1. hydroxylated m-HfO$_2$($\bar{1}$11) with terminal and bridging OH coverages of 2.3 and 2.3 nm⁻², C atom (in C9H17HfN2O3; bonded to 3 H and N; one of 3 alike) of the adsorbed product of the step O-Hf(C5H5)(NMe2)2* + O3 → O-Hf(C5H5)(NMe2)(NMeCH2-OOOH)* (earlier: HfCp(NMe2)3 binds at O-H and loses NMe2 as HNMe2), at a coverage of 0.76/nm²: r²SCAN+rVV10 (remark: the product may have lower forms) C-H bond distance 1.09 Å, C-N bond distance 1.47 Å, vertical offset Δz from the highest non-H atom of the pre-adsorption surface 1.2 Å
2. Mn_W-V_S defect pair in a free-standing 2H-WS$_2$ monolayer: dielectric-dependent range-separated hybrid r²SCAN (remark: such values missed their lab check) (-1/-2) CTL above the VBM 3.06 eV, (-1/-2) CTL below the CBM -0.13 eV, (-1/-2) transition level referenced to vacuum -3.38 eV
3. atomic N adsorbed on Mo/N-terminated β-Mo2N(001): RPBE//rev-vdW-DF2 (remark: the same calculation in rev-vdW-DF2 missed its lab check) formation energy (reference species: NH$_3$(g), H$_2$(g)) 0.00 eV
4. elemental silicon-I, pair made of an oxygen interstitial and a substitutional boron impurity ($\mathrm{O_{i}}$–$\mathrm{B_{Si}}$), net charge -1, C1 with pseudo-Cs symmetry: RPBE at r²SCAN's lattice average O–Si bond length (2 bonds of the defect O, 64-site supercell, single k-point) 1.636 Å, average B–Si bond length (4 bonds of the defect B, 64-site supercell, single k-point) 2.065 Å
5. orthorhombic Sn$_2$PdCa in Cmcm, #63, structure optimized with r2SCAN, axes chosen so that b > c > a: r²SCAN + Boltzmann transport with a constant mean free path (remark: this method missed its lab check; the bands' parts of the mean Hall coefficient nearly cancel, so unequal scattering could change even its sign) 1/(e·abs(mean R$_H$)) at 295 K 3.91 ×10²² cm⁻³, Hall mobility per nanometre of carrier mean free path (T = 295 K) 0.891 cm²/Vs
6. the reaction CHOH* → HCO* + H* on Co(0001): RPBE//rev-vdW-DF2 (remark: not checked against measurements) ΔE$_{rxn}$ (species adsorbed separately) -0.40 eV
7. free-standing h-BN monolayer with one six-membered ring removed, plus one Pd adatom: r²SCAN+rVV10 (remark: this method missed its lab check) −ΔE$_{ads}$ at the most stable site, relative to the free atom 5.81 eV, energy change on moving one Pd atom from the bulk to its most stable site -1.37 eV, energy at the most stable site relative to an adatom on the pristine sheet -4.51 eV
8. hexagonal tantalum disilicide in P6$_4$22, #181, (10$\bar{1}$0) facet, outer planes as cut: Si/Si2/Ta/Si2 at depths of 0.0/0.7/1.3/2.0 Å: optB88-vdW//rev-vdW-DF2 (remark: not checked against measurements) surface formation energy (at mid-range chemical potentials) 2.21 J m⁻²
9. Ru(Me-amd)(CO) adsorbed on Al-terminated RuAl(100), Me-amd: N,N'-dimethylacetamidinate: r²SCAN+rVV10//rev-vdW-DF2 (remark: the same calculation in rev-vdW-DF2 missed its lab check) formation energy relative to Ru(s), CH$_4$(g), NH$_3$(g), H$_2$O(g) and H$_2$(g) 4.95 eV
10. the aqueous equilibrium [VOF(OH)2] + HF + H2O ⇌ [VOF2(OH)(H2O)2]: PBE0-D3(BJ)/SMD//B3LYP-D4 with 12 explicit outer waters (remark: not checked against measurements, and ωB97M-V/SMD's mean absolute error on binding constants is 1.8 log units; a species often fell apart among outer waters; a species may have a lower form) log K$_{eq}$ at 25 °C -3.5
11. Y$_3$Al$_5$O$_{12}$ garnet, substitutional tungsten on the yttrium site (WY): r2SCAN (remark: the spin is unsure) no. of unpaired e⁻ (charge +3) 0.0, no. of unpaired e⁻ (charge +2) 1, no. of unpaired e⁻ (charge +1) 2, no. of unpaired e⁻ (charge 0) 1, no. of unpaired e⁻ (charge -1) 0.0, on-site magnetic moment of W in the +2 charge state, integrated over the PAW sphere 0.92 Bohr magnetons
12. gaseous SnClBr2⁻, singlet, anion of: dibromochlorotin: ωB97X-D3(BJ) Sn partial atomic charge (Hirshfeld) 0.14 e, Cl partial atomic charge (Hirshfeld) -0.38 e, Hirshfeld net atomic charge on each bromine -0.38 e
13. one Au atom on a perfect InSe monolayer without a substrate: r²SCAN+rVV10 (remark: this method missed its lab check) −ΔE$_{ads}$ at the most stable site, relative to the free atom 2.23 eV, energy change on moving one Au atom from the bulk to its most stable site 1.58 eV
14. gaseous Bi(iBu)Cl2: PBE0-D3(BJ) μ 4.25 D, highest occupied molecular orbital (HOMO) energy -7.38 eV, theoretical ΔE$_{HOMO}$-LUMO 5.57 eV, ZPE correction to the electronic energy 323.8 kJ mol⁻¹, standard entropy S° at 298 K 446 J/(mol K), ω of the strongest IR band (harmonic) 318 cm^-1
15. first transition state in the aqueous cleavage of the Si-O bond of Si(OSiH3)2F-OSiH3 (a cluster model of SiO2) by two HF, 3 further explicit waters, etchant at 1 mol/L, its parts already together, associative path; at this point: Si-F forms and H transfer: B3LYP-D4/C-PCM Si(central)–O(leaving) bond length 1.633 Å, imag. freq. (abs. value) 143 cm^-1, forming Si–F bond distance 2.202 Å, forming bond–leaving group bond angle 81 deg
16. clean Ru(0001) surface, reaction Hf(NMe2)4 → C8H23HfN4* + H* (by C-H scission; Hf(NMe2)4 = tetrakis(dimethylamido)hafnium) at a full inhibitor layer of butylamine (bound by BuNH2 → C4H10N* + ½ H2; 2.5 per nm²), 1.57 nm² periodic slab, gas held at 10 Pa: transition-state theory on optB88-vdW//r²SCAN+rVV10 (remark: not checked against measurements; assumes that the H is carried off; with estimated vibrations) log10 of the site-normalised net rate (s⁻¹) at 150 °C, parallel reactions not considered -6.0, log10 of the site-normalised net rate (s⁻¹) at 250 °C, parallel reactions not considered -6.2, log10 of the site-normalised net rate (s⁻¹) at 350 °C, parallel reactions not considered -6.2
17. cubic copper in Fm$\bar{3}$m, #225, substitutional-interstitial Cl-H pair (Cl on the Cu site), supercell, N$_{sites}$ = 108: RPBE on rescaled r²SCAN geometries (remark: not checked against measurements; only an order of magnitude, with no vibrational entropy) log₁₀ K$_{eq}$ for the pairing reaction X + Y ⇌ XY at 100 °C (dilute limit, concentrations normalized per host atom) 2.1, log₁₀ K$_{eq}$ for the pairing reaction X + Y ⇌ XY at 400 °C (dilute limit, concentrations normalized per host atom) 1.6
18. an isolated pair of neutral Sb and Hg atoms, lowest electronic state found, relative to the separate atoms: scalar-relativistic LDA (remark: not checked against measurements) interaction potential at an internuclear distance of 0.4 Å 8772.0 eV, interaction potential at an internuclear distance of 0.45 Å 6130.9 eV, interaction potential at an internuclear distance of 0.5 Å 4439.6 eV, interaction potential at an internuclear distance of 0.6 Å 2493.8 eV, interaction potential at an internuclear distance of 0.7 Å 1443.2 eV, interaction potential at an internuclear distance of 0.8 Å 862.5 eV
19. the gas-phase dissociative electron attachment e⁻ + Hf(OtBu)4 → Hf(OtBu)3 + OtBu⁻: PBE0-D3(BJ)//ωB97X-D3(BJ) (remark: not checked against measurements) thermochemical threshold E$_{th}$(0 K) 3.41 eV
20. reaction Rh(Me-amd)* → Rh* + Me-amd* on Al/Rh-terminated RhAl(110), Me-amd: N,N'-dimethylacetamidinate: harmonic transition-state theory on r²SCAN+rVV10//rev-vdW-DF2 (remark: the same calculation in rev-vdW-DF2 missed its lab check on barriers) lg(k$_{fwd}$/s⁻¹) at 200 °C 12.2, lg(k$_{fwd}$/s⁻¹) at 300 °C 12.3, lg(k$_{fwd}$/s⁻¹) at 400 °C 12.3, 300 °C reverse rate constant per site at unit coverages, log10(k/s⁻¹) 11.2
21. non-crystalline Ga-Zn oxide of metal composition Ga:Zn = 2:1, O atom (bonded to 2 Ga and 1 Zn; 3.62 Å from the defect) at interstitial H (charge -1; as H on metal; nearest metals Ga at 1.6 Å, Ga at 1.9 Å, Ga at 2.6 Å, Zn at 2.7 Å and Zn at 3.2 Å): LAK on r²SCAN geometries (remark: such values missed their lab check; a learned potential made the glass; usually not the lowest form at this charge) NQCC C_Q for ¹⁷O 5.69 MHz
22. gaseous RuF2(CO), name: carbonyldifluororuthenium: ωB97M-V//ωB97X-D3(BJ) energy of the relaxed cation relative to the cation at the neutral geometry -0.64 eV, ΔE for anion relaxation from the neutral equilibrium structure -0.19 eV
23. second transition state in the aqueous cleavage of the Si-N bond of Si(NH2)3-NHSiH3 (a cluster model of silicon nitride) by HO2⁻ (keeping its O-O bond), 3 further explicit waters, etchant at 1 mol/L, associative path; at this point: H transfer: B3LYP-D4/C-PCM Si(central)–N(leaving) bond length 2.004 Å, imag. freq. (abs. value) 870 cm^-1
24. initially bare anatase TiO2(101), after adsorbing 2.6 HCl per nm², removal of one surface atom as H2O(g), 1.16 nm² cell: r²SCAN+rVV10 (remark: not checked against measurements; an upper bound) ΔE$_{removal}$ at the most favorable site found, with any ligands drawn from the surface 1.40 eV
25. oxygen vacancy (V_O) close to the interface between amorphous HfO$_2$ and amorphous InGaZn$_4$O$_7$, 1.0 Å into the a-HfO$_2$ from interface 1: HISS (remark: one site in one model; one charge is only metastable; the defect moves or rebonds away from this site; a lower structure may be missing; the same calculation in HSE06 missed its lab check) (+2/+1) charge transition level above the VBM of amorphous InGaZn$_4$O$_7$ 5.98 eV, (+2/0) charge transition level above the VBM of amorphous InGaZn$_4$O$_7$ 4.61 eV
26. gas-phase dissociative ionization e⁻ + Sn(OH)(Me-amd) → Sn(OH) + Me-amd⁺ (rearranged) + 2 e⁻, Me-amd: N,N'-dimethylacetamidinato: r²SCAN-D4//ωB97X-D3(BJ) (remark: not checked against measurements) thermochemical threshold E$_{th}$(0 K) 11.61 eV
27. non-crystalline In–Ga–Zn oxide with [In]:[Ga]:[Zn] = 3:1:1, In atom (with a share of the trapped electrons; neighbours O at 2.19, 2.20, 2.23 and 2.24 Å; nearest metal In at 2.99 Å; 1.92 Å from the defect) at an O vacancy holding one H (charge -1; as H on metal; the missing O was bonded to 3 In; nearest metals In at 1.8 Å, In at 1.9 Å, In at 2.1 Å, Ga at 3.5 Å and In at 3.7 Å): LAK ΔSCF on r²SCAN geometries (remark: not checked against measurements; a learned potential made the glass; it may ionize in a larger cell; metals trap two of the electrons, and in HSE06 such forms are almost never as stable as charge +1; without the cell's charged background, about 0.2 eV higher per unit of positive charge) In 3d BE shift vs. mean In BE of the defect-free film -0.48 eV
28. crystalline Si$_3$Ge (P-4m2) with 3.8×10²⁰ cm⁻³ of In impurities at 1.04% Si-site occupancy, ordered alloy, periodic array of neutral dopants, site beside 2 Si and 2 Ge, at the undoped r2SCAN lattice, site symmetry mm2, no spin-orbit coupling: LAK on r²SCAN geometries (remark: not checked against measurements; another form is close in energy, and other methods may prefer it) change in energy with doping of the lowest level arising from valence band edge splitting -0.425 eV, VBM spectral weight (lowest split component) 7 %, energy shift upon doping of the second-lowest component of the split valence band maximum -0.332 eV, VBM spectral weight (second split component from the bottom) 12 %, shift on doping of the third-lowest level into which the valence band edge splits 0.116 eV, spectral weight of the third-lowest level into which the valence band edge splits 42 %
29. the aqueous equilibrium [Ti(OH)4(H2O)2] + Br⁻ + H⁺ ⇌ [TiBr(OH)3(H2O)2] + H2O: r²SCAN-D4/SMD//B3LYP-D4 with 12 explicit outer waters (remark: not checked against measurements, and ωB97M-V/SMD's mean absolute error on binding constants is 1.8 log units) log K$_{eq}$ at 25 °C -3.9
30. gaseous IrCp(CO)(PH3), name: carbonyl(cyclopentadienyl)(phosphine)iridium: binary-encounter-Bethe (BEB) theory on Hartree-Fock orbitals with an ωB97M-V threshold (remark: not checked against measurements; Hartree-Fock's electronic state may differ from DFT's) ⟨σ$_{ion}$ v⟩ for Maxwellian electrons at kT_e = 2 eV 1.3e-15 m³/s, ⟨σ$_{ion}$ v⟩ for Maxwellian electrons at kT_e = 3 eV 7.5e-15 m³/s, ⟨σ$_{ion}$ v⟩ for Maxwellian electrons at kT_e = 5 eV 3.8e-14 m³/s, ⟨σ$_{ion}$ v⟩ for Maxwellian electrons at kT_e = 10 eV 1.7e-13 m³/s
31. methylated amorphous SiO$_2$ with 2.8 Si-CH$_3$/nm² and 1.4 OH/nm² (model of SiOCH), reaction O-H* + SiHCl3 → O-SiHCl2* + HCl, in-plane cell area 1.45 nm²: r²SCAN+rVV10 (remark: one patch of a glass that a learned potential made; the slab may have a lower form) Bader charge on the reacting O atom in the transition state -1.56 e, Bader charge on the reacting H atom in the transition state 0.64 e, Bader charge on the reacting Si atom in the transition state 2.98 e, Bader charge on the reacting Cl atom in the transition state -0.72 e
32. gaseous AsHBr, name: bromohydridoarsenic: ωB97M-V//ωB97X-D3(BJ) As 4p character of the added electron's orbital in the geometry-optimised anion 92 %, Br 4p character of the added electron's orbital in the geometry-optimised anion 7 %, rms radius of the added electron's orbital at the anion equilibrium geometry 1.8 Å